With r2SCAN+rVV10, we obtain for O-deficient, Y-doped monoclinic HfO2 (P21/c), 6.25% of cation sites holding Y and 1.56% of O sites empty for charge neutrality (in-plane lattice fixed to the polar phase's (111) plane at +3% biaxial strain, most stable orientation of this phase, one Hf30Y2O63 special quasirandom structure) (remark: not checked against measurements) a one third of the trace of the static dielectric tensor at fixed strain of 18.4, a strain-clamped static relative permittivity normal to the film, long axis at about 55° and twofold axis at about 55° to the normal, which lies in the obtuse angle of 18.4, an average high-frequency dielectric constant ε∞ of 4.62, a smallest eigenvalue of the static εr tensor at zero strain change of 15.4, an intermediate principal value of the clamped static dielectric tensor of 18.9 and a highest principal static relative permittivity at constant strain of 21.0.